Calculated properties

When monoclinic Co2MnNa2O6 in No. 12 is calculated with HSE, the calculated lowest direct bandgap is 3.76 eV. When hexagonal CaCo6Sb4 in No. 187 is calculated with r²SCAN, the average Bader volume per Ca atom is 13.0 Å³, the average Bader volume per Co atom is 13.3 Å³ and the average Bader volume per Sb atom is 21.9 Å³. We ran r²SCAN on BaAuZn2Sn in I4mm and found that its B_0 is 59 GPa. When Rb2EuBr4 in Pbam is calculated with r2SCAN+rVV10, the spacing between the uppermost valence band and the next one of like spin is 0.00 eV. When rhombohedral CoF6Zr in No. 148 is calculated with r2SCAN+U, the conduction-band effective mass is 34.00 mₑ. We ran r2SCAN+U+rVV10 on rhombohedral Cl6CrIn3 in No. 167 and found that its zz component of the In electric-field-gradient tensor in its principal axis system is -3.29 ×10²¹ V/m², its EFG asymmetry parameter η at the In site is 0.52, its In quadrupolar coupling constant C_Q (absolute value) is 61.5 MHz, its highest zero-field quadrupole resonance frequency of the In nuclei is 10.0 MHz, its zz component of the Cr electric-field-gradient tensor in its principal axis system is -0.03 ×10²¹ V/m² and its EFG asymmetry parameter η at the Cr site is 0.00. We ran r²SCAN on orthorhombic MnTi2Zr in No. 71 and found that its unscreened Drude plasma energy is 3.76 eV, its minimum unscreened plasma energy over polarizations is 3.59 eV, its position of the lowest plasmon resonance is 17.60 eV, its solar energy absorption of an opaque layer is 41 %, its visible light transmittance of a 10 nm film is 14 % and its width of the hyperbolic frequency range is 0.00 eV. We ran r²SCAN on hexagonal CrLi8S6 in No. 185 and found that its conduction-band effective mass is 10.00 mₑ. When ZnGaAl4 in Cmcm is calculated with r²SCAN, the average Bader charge of Zn is -0.65 e, the average Bader charge of Ga is -0.91 e and the average Bader charge of Al is 0.39 e. When rhombohedral Co2Sb3 in No. 167 is calculated with r²SCAN, the magnetic moment is 0.1 Bohr magnetons per atom. We ran r²SCAN on hexagonal Hf6RhSe2 in No. 189 and found that its unscreened Drude plasma energy is 3.58 eV, its minimum unscreened plasma energy over polarizations is 1.72 eV, its position of the lowest plasmon resonance is 19.75 eV, its −Re(ε)/Im(ε) at a wavelength of 633 nm is 0.16, its solar energy absorption of an opaque layer is 41 % and its visible light transmittance of a 10 nm film is 20 %. We ran r2SCAN+rVV10 on triclinic C17H12BrClN2O in No. 2 and found that its average Bader volume per C atom is 10.2 Å³, its average Bader volume per H atom is 6.6 Å³, its average Bader volume per O atom is 18.4 Å³, its average Bader volume per N atom is 12.9 Å³, its average Bader volume per Br atom is 37.1 Å³ and its average Bader volume per Cl atom is 29.4 Å³. When hexagonal Nb6Sn6Tb in No. 191 is calculated with r²SCAN, the real part of the dielectric function at 633 nm is 2.0 and the ε″(633 nm) is 20. When cubic BiRhY in No. 216 is calculated with r²SCAN, the imaginary part of the dielectric constant due to interband transitions at 3 eV is 8.6 and the imaginary part of the dielectric constant due to interband transitions at 5 eV is 12. When monoclinic Ca3In4Zn2 in No. 12 is calculated with r²SCAN, the imaginary part of the dielectric constant due to interband transitions at 3 eV is 14 and the imaginary part of the dielectric constant due to interband transitions at 5 eV is 4.4. We ran r²SCAN on cubic Fe4NiTa in No. 216 and found that its E_f is 0.0 eV/atom.